Calculated properties

Compound & System & Functional & Remark & Result \\
\hline
amorphous oxide of Ga and Zn in the atomic ratio 1:2 & Zn atom (bonded to 4 O; 3.33 Å from the defect) at an O vacancy holding one H (charge +1; as H on metal; the missing O was bonded to 4 Zn; nearest metals Zn at 1.7 Å, Zn at 1.9 Å, Zn at 2.1 Å, Zn at 2.4 Å and Zn at 3.4 Å) & r2SCAN & such values missed their lab check; a learned potential made the glass; the sign means little, as η is near 1 & ⁶⁷Zn C_Q -15.5 MHz; asymmetry parameter η of the electric field gradient tensor 0.98 \\
amorphous oxide of Ga and Zn in the atomic ratio 2:1 & Zn atom (bonded to 4 O; 3.94 Å from the defect) at an O vacancy (charge 0; the missing O was bonded to 2 Ga and 1 Zn; nearest metals Ga at 1.4 Å, Zn at 1.7 Å, Ga at 1.8 Å, Zn at 3.3 Å and Ga at 3.5 Å) & r2SCAN & such values missed their lab check; a learned potential made the glass & ⁶⁷Zn C_Q 19.6 MHz; asymmetry parameter η of the electric field gradient tensor 0.33 \\
amorphous oxide of Ga and Zn in the atomic ratio 1:5 & Zn atom (bonded to 4 O at 1.91 to 2.16 Å) (the lower in coupling of 2 such), defect-free, quenched sample 6 & r2SCAN & such values missed their lab check; a learned potential made the glass & ⁶⁷Zn C_Q -32.8 MHz; asymmetry parameter η of the electric field gradient tensor 0.45 \\
amorphous In-Ga-Zn oxide (In:Ga:Zn = 1:3:6) & Zn atom (bonded to 4 O; 3.19 Å from the defect) at an O vacancy (charge +2; the missing O was bonded to 1 Ga and 3 Zn; nearest metals Zn at 2.3 Å, Zn at 2.5 Å, Zn at 2.6 Å, Ga at 2.8 Å and Zn at 3.2 Å) & HSE06 on r2SCAN geometries & such values missed their lab check; a learned potential made the glass; includes a lasting rearrangement of the glass & ⁶⁷Zn C_Q 21.0 MHz \\